Computed values

Calculations on barium manganese technetium oxide (Ba₂MnTcO₆) in No. 164 (double counting: following, kelvin: 600) with PBEsol+DMFT at 600 K, paramagnetic yield a paramagnet's gap by DMFT of 0.9 eV, a paramagnet's largest lasting local moment along one axis by DMFT of 2.9 μB and a largest instantaneous local moment along one axis by DMFT of 3.14 μB.
Calculations on potassium nickel molybdenum oxide (K₈Ni₂Mo₃O₁₆) in No. 5 (double counting: following, kelvin: 600) with PBEsol+DMFT at 600 K, paramagnetic yield a paramagnet's gap by DMFT of 1.4 eV, a paramagnet's largest lasting local moment along one axis by DMFT of 1.1 μB and a largest instantaneous local moment along one axis by DMFT of 1.34 μB.
Calculations on LuMnCoSi2 in I-4m2 (double counting: fixed, kelvin: 600) with PBEsol+DMFT at 600 K with a fixed double counting, paramagnetic yield a paramagnet's gap by DMFT of 0.0 eV, a lasting local moment by DMFT of 2.3 μB and an instantaneous local moment by DMFT of 2.75 μB.
With PBEsol+DMFT at 600 K with a fixed double counting, paramagnetic, we obtain for VSb2 in I4/mcm (double counting: fixed, kelvin: 600) a paramagnet's gap by DMFT of 0.0 eV, a mass enhancement by DMFT of 1.8, an electronic heat capacity coefficient γ by DMFT, per formula unit of 16.6 mJ/(mol K²), a paramagnet's largest lasting local moment along one axis by DMFT of 1.0 μB and a largest instantaneous local moment along one axis by DMFT of 2.16 μB.
With PBEsol+DMFT at 600 K with U = 6.8 eV and no U on the anions, paramagnetic, we obtain for BeMnSiO₄ in No. 82 (u: 6.8, double counting: following, kelvin: 600) a paramagnet's gap by DMFT of 3.7 eV, a paramagnet's largest lasting local moment along one axis by DMFT of 4.8 μB and a largest instantaneous local moment along one axis by DMFT of 4.84 μB.
Calculations on Fe7ZnC in I-4m2 (double counting: fixed, kelvin: 600) with PBEsol+DMFT at 600 K with a fixed double counting, paramagnetic yield a paramagnet's gap by DMFT of 0.0 eV, a paramagnet's largest lasting local moment along one axis by DMFT of 2.4 μB and a largest instantaneous local moment along one axis by DMFT of 2.71 μB.
With PBEsol+DMFT at 600 K with a fixed double counting, paramagnetic, we obtain for MnRuSb in P4/nmm (double counting: fixed, kelvin: 600) a paramagnet's gap by DMFT of 0.0 eV, a paramagnet's largest lasting local moment along one axis by DMFT of 3.8 μB and a largest instantaneous local moment along one axis by DMFT of 3.94 μB.
With PBEsol+DMFT at 600 K with a fixed double counting, paramagnetic, we obtain for Co₂FeAl intermetallic in No. 139 (double counting: fixed, kelvin: 600) a paramagnet's gap by DMFT of 0.0 eV, a paramagnet's largest lasting local moment along one axis by DMFT of 2.5 μB and a largest instantaneous local moment along one axis by DMFT of 2.74 μB.
With PBEsol+DMFT at 600 K with J = 0.65 eV and a fixed double counting, paramagnetic, we obtain for CrFeNi2 in P4/mmm (j: 0.65, double counting: fixed, kelvin: 600) a paramagnet's gap by DMFT of 0.0 eV, a mass enhancement by DMFT of 2.3, an electronic heat capacity coefficient γ by DMFT, per formula unit of 37.6 mJ/(mol K²), a paramagnet's largest lasting local moment along one axis by DMFT of 1.5 μB and a largest instantaneous local moment along one axis by DMFT of 2.51 μB.
With PBEsol+DMFT at 600 K with a fixed double counting, paramagnetic, we obtain for sodium zirconium titanium sulfide (Na₁₁Zr₈Ti₂S₂₄) in No. 12 (double counting: fixed, kelvin: 600) a paramagnet's gap by DMFT of 0.0 eV, a mass enhancement by DMFT of 1.7, an electronic heat capacity coefficient γ by DMFT, per formula unit of 114.8 mJ/(mol K²), a paramagnet's largest lasting local moment along one axis by DMFT of 1.0 μB and a largest instantaneous local moment along one axis by DMFT of 1.61 μB.
Calculations on vanadium(IV) oxide in No. 29 (double counting: following, kelvin: 600) with PBEsol+DMFT at 600 K, paramagnetic yield a paramagnet's gap by DMFT of 0.0 eV, a mass enhancement by DMFT of 4.2, an electronic heat capacity coefficient γ by DMFT, per formula unit of 40.5 mJ/(mol K²), a paramagnet's largest lasting local moment along one axis by DMFT of 0.9 μB and a largest instantaneous local moment along one axis by DMFT of 1.57 μB. Experiment gives VO2 (phase not stated) a band gap of 0.67 eV (semiconducting state, below transition).
Calculations on FeF3 in P6322 (double counting: following, kelvin: 600) with PBEsol+DMFT at 600 K, paramagnetic yield a paramagnet's gap by DMFT of 5.8 eV, a paramagnet's largest lasting local moment along one axis by DMFT of 4.8 μB and a largest instantaneous local moment along one axis by DMFT of 4.83 μB.
Calculations on CoCrO(PO₄) in No. 15 (double counting: following, kelvin: 600) with PBEsol+DMFT at 600 K, paramagnetic yield a paramagnet's gap by DMFT of 2.8 eV, a paramagnet's largest lasting local moment along one axis by DMFT of 2.9 μB and a largest instantaneous local moment along one axis by DMFT of 3.05 μB.
With PBEsol+DMFT at 600 K, paramagnetic, we obtain for lithium lanthanum rhodium oxide (LiLa₂RhO₆) in No. 14 (double counting: following, kelvin: 600) a paramagnet's gap by DMFT of 0.0 eV, a paramagnet's largest lasting local moment along one axis by DMFT of 1.3 μB and a largest instantaneous local moment along one axis by DMFT of 1.82 μB.
With PBEsol+DMFT at 600 K with a fixed double counting, paramagnetic, we obtain for ε-NiIn (double counting: fixed, kelvin: 600) a paramagnet's gap by DMFT of 0.0 eV, a mass enhancement by DMFT of 1.3, an electronic heat capacity coefficient γ by DMFT, per formula unit of 2.8 mJ/(mol K²), a paramagnet's largest lasting local moment along one axis by DMFT of 0.1 μB and a largest instantaneous local moment along one axis by DMFT of 0.98 μB.
Calculations on VReFe₂ intermetallic in No. 216 (double counting: fixed, kelvin: 600) with PBEsol+DMFT at 600 K with a fixed double counting, paramagnetic yield a paramagnet's gap by DMFT of 0.0 eV, a paramagnet's largest lasting local moment along one axis by DMFT of 1.6 μB and a largest instantaneous local moment along one axis by DMFT of 2.26 μB.
Calculations on ScFe4P2 in P42/mnm (double counting: fixed, kelvin: 600) with PBEsol+DMFT at 600 K with a fixed double counting, paramagnetic yield a paramagnet's gap by DMFT of 0.0 eV, a mass enhancement by DMFT of 2.2, an electronic heat capacity coefficient γ by DMFT, per formula unit of 58.0 mJ/(mol K²), a paramagnet's largest lasting local moment along one axis by DMFT of 0.9 μB and a largest instantaneous local moment along one axis by DMFT of 1.99 μB.
Calculations on Co₈Ni₃Cu₃ intermetallic in No. 123 (double counting: fixed, kelvin: 300) with PBEsol+DMFT at 300 K with a fixed double counting, paramagnetic yield a paramagnet's gap by DMFT of 0.0 eV, a mass enhancement by DMFT of 2.6, an electronic heat capacity coefficient γ by DMFT, per formula unit of 244.0 mJ/(mol K²), a paramagnet's largest lasting local moment along one axis by DMFT of 0.7 μB and a largest instantaneous local moment along one axis by DMFT of 1.64 μB.
Calculations on iron titanium nitride (FeTi₃N₃) in No. 123 (double counting: following, kelvin: 600) with PBEsol+DMFT at 600 K, paramagnetic yield a paramagnet's gap by DMFT of 0.0 eV.
With PBEsol+DMFT at 600 K with a fixed double counting, paramagnetic, we obtain for Na2NiSe2 in C2/m (double counting: fixed, kelvin: 600) a paramagnet's gap by DMFT of 0.0 eV, a mass enhancement by DMFT of 1.6, an electronic heat capacity coefficient γ by DMFT, per formula unit of 11.4 mJ/(mol K²), a paramagnet's largest lasting local moment along one axis by DMFT of 0.4 μB and a largest instantaneous local moment along one axis by DMFT of 1.12 μB.
With PBEsol+DMFT at 600 K with U = 7 eV and J = 0.8 eV, paramagnetic, we obtain for ruthenium vanadium oxide (RuVO₅) in No. 15 (u: 7.0, j: 0.8, double counting: following, kelvin: 600) a paramagnet's gap by DMFT of 0.0 eV, a paramagnet's largest lasting local moment along one axis by DMFT of 2.1 μB and a largest instantaneous local moment along one axis by DMFT of 2.48 μB.
Calculations on thallium molybdenum oxide (TlMoO₃) in No. 99 (u: 3.2, double counting: following, kelvin: 600) with PBEsol+DMFT at 600 K with U = 3.2 eV, paramagnetic yield a paramagnet's gap by DMFT of 0.0 eV, a mass enhancement by DMFT of 2.3, an electronic heat capacity coefficient γ by DMFT, per formula unit of 14.1 mJ/(mol K²), a paramagnet's largest lasting local moment along one axis by DMFT of 0.6 μB and a largest instantaneous local moment along one axis by DMFT of 1.61 μB.
With PBEsol+DMFT at 600 K with a fixed double counting, paramagnetic, we obtain for NbCoPd₂ intermetallic in No. 139 (double counting: fixed, kelvin: 600) a paramagnet's gap by DMFT of 0.0 eV, a mass enhancement by DMFT of 1.8, an electronic heat capacity coefficient γ by DMFT, per formula unit of 16.0 mJ/(mol K²), a paramagnet's largest lasting local moment along one axis by DMFT of 0.7 μB and a largest instantaneous local moment along one axis by DMFT of 1.74 μB.
Calculations on tungsten iron boride (WFeB) in No. 62 (double counting: fixed, kelvin: 600) with PBEsol+DMFT at 600 K with a fixed double counting, paramagnetic yield a paramagnet's gap by DMFT of 0.0 eV, a mass enhancement by DMFT of 2.1, an electronic heat capacity coefficient γ by DMFT, per formula unit of 17.1 mJ/(mol K²), a paramagnet's largest lasting local moment along one axis by DMFT of 0.8 μB and a largest instantaneous local moment along one axis by DMFT of 1.89 μB.